Hg3F5 [I4/mmm, no. 139] / r2SCAN / D_calc: 9.42 g/cc / energy above the lowest-energy combination of other phases: 19 meV per atom / cohesive energy: 2.25 eV per atom
erbium(III) bromide [P-31m, no. 162] / r2SCAN+rVV10 / D_calc: 5.05 g/cc / energy above the lowest-energy combination of other phases: -266 meV per atom [experiment: ErBr3 (FeCl3 type, R-3): density 4.93 g/cm³]
AuCuRu2 [Pmm2, no. 25] / r2SCAN / D_calc: 13.58 g/cc / energy above the lowest-energy combination of other phases: 346 meV per atom / cohesive energy: 4.66 eV per atom / electronic DOS g(E_F): 0.84 per eV per atom
benitoite-type TlGe3TaO9 / r2SCAN+rVV10 / D_calc: 5.74 g/cc / energy above the lowest-energy combination of other phases: 49 meV per atom / cohesive energy: 5.54 eV per atom